Computed values

At the r²SCAN level, ErCuSn in P63/mmc shows a closest Cu–Sn contact distance of 2.57 Å and a closest Er–Cu contact distance of 3.16 Å.

According to r²SCAN+U, MnSn2SbO8 in Cmmm has a ΔE_hull of 18 meV/atom, a mass per unit volume of 6.52 g/cm^3 and a ΔEf with SOC of -1.873 eV atom⁻¹.

According to HSE, Sr2(Cl2)(SeO4)2 in C2/m has a calculated Eg (direct) of 4.17 eV and a calculated fundamental gap including spin–orbit effects of 4.10 eV.

According to r²SCAN shifted to the HSE06 gap, LiPtIO6 in P-31c has an ordinary index no at 589 nm (E ⊥ c) of 2.32 and a refractive index at 589 nm for light polarized along c of 2.00.

According to r²SCAN+rVV10, CuInUTe3 in Cmcm has a saturation magnetization of 0.13 T and a spin polarisation P(EF) of 87 %.

At the r²SCAN+rVV10 level, Rb2MgGeTe4 in I-42m shows an energy spacing of the two uppermost valence bands of 0.00 eV.

According to r²SCAN, HfTa4Nb3 in P4/mmm has an intensity reflection coefficient at 450 nm of 45 %, an intensity reflection coefficient at 550 nm of 41 %, an intensity reflection coefficient at 633 nm of 58 % and an intensity reflection coefficient at 650 nm of 62 %.

According to r²SCAN+U, Cs3Li2PuBr9 in P-3m1 has a formation energy per atom of -1.86 eV atom⁻¹.

According to r²SCAN, CrAu5 in Cmmm has a rigidity modulus of 29.9 GPa, a Young's modulus of 84.0 GPa, a Poisson's ratio (μ) of 0.40, a mass per unit volume of 16.7 g/cm^3, an incompressibility K of 144 GPa and a universal elastic anisotropy index of 0.99.

At the r²SCAN+U shifted to the HSE06 gap level, RbKMnO4 in Pnma shows a calculated energy difference ΔE (absorption onset minus band gap) of 0.12 eV, a direct absorption onset at α = 10 μm⁻¹ of 3.72 eV, a linear absorption coefficient (direct transitions, 589 nm) of 2.7 per μm and a η_max of an ideal 0.5 μm thick solar cell (direct transitions only) of 11.9 %.

At the r²SCAN+rVV10 shifted to the HSE06 gap level, Ag3VSe2S2 in Cmm2 shows an index of refraction for a-polarized light (589 nm) of 3.18, a refractive index for 589 nm light polarised parallel to the b-axis of 3.16 and a refractive index at 589 nm for light polarized along c of 3.17.

At the r²SCAN level, La3Ni4Al2 in C2/m shows a CIE 1976 lightness of 79, a color coordinate a* of 1, a CIE b* of 1 and a CIE 1976 a,b chroma of 2.

According to r²SCAN, LaPd12 in I4/mmm has a formation energy per atom of -0.25 eV atom⁻¹.

According to r²SCAN, Rb2Al2P2O in C2/m has an Al quadrupolar coupling magnitude of 4.87 MHz, a highest ν_NQR(Al) of 1.40 MHz, a P-site Vzz of -1.65 ×10²¹ V/m², an EFG asymmetry parameter η at the P site of 0.89, an O-site Vzz of 4.75 ×10²¹ V/m² and an EFG asymmetry parameter η at the O site of 0.43.

According to r²SCAN+rVV10, Cs3Ca2PaS6 in C2/m has an electron effective mass for density of states calculations of 20 m0, an effective density of states at the conduction band edge at room temperature of 2.3e+21 cm⁻³, a splitting between the lowest and second-lowest conduction bands of 0.16 eV, a mh* of 2.7 m0, a hole density-of-states effective mass of 4.5 m0 and an effective density of states for holes at room temperature of 2.4e+20 cm⁻³.

According to r²SCAN, Zr2RhGe2 in P4/mbm has a closest Rh–Ge contact distance of 2.50 Å and a closest Zr–Ge contact distance of 2.74 Å.